Computed values

According to MACE-MPA-0 (machine-learned potential), Ti4NiAl7 [Immm] has a volume of 15.3 Å³ per atom. According to r2SCAN+SOC, neutral interstitial H (H$_\text{i}$) in monoclinic BaMg$_4$In$_8$ [C2/m] (26-atom cell) has a density of states within about 0.4 eV of the Fermi level of 0.359 states/eV per atom. At the PET-OMat-S (machine-learned potential) level, the (100) face of orthorhombic CdVO$_3$ [Pnma] (21.4 Å film) shows a surface energy of 0.60 J/m². According to HSE06+D3(BJ), monoclinic HfZrSnS$_2$Te$_3$Se [Cm] has a density of states within about 0.4 eV of the Fermi level of 0.182 states/eV per atom and an energy of mixing from HfZr2S2Te3Se and HfSn2S2Te3Se in the P1 structure of -10.74 meV/atom.